Crystal & System & Theory & Remark & Ligand uptake energy (negative = exothermic) [eV] \\
\hline
GaF$_3$(01$\bar{1}$2) at its fivefold site & reaction Ga(OiPr)2* + F* + iPrOH(g) → Ga(OiPr)3* + HF(g) at a top Ga atom (originally bonded to 5 F), in-plane supercell area: 2.01 nm2 & rev-vdW-DF2//r2SCAN+rVV10 & not checked against measurements; a state is an ion pair, not a neutral adsorbed molecule; a state may be metastable & 0.20 \\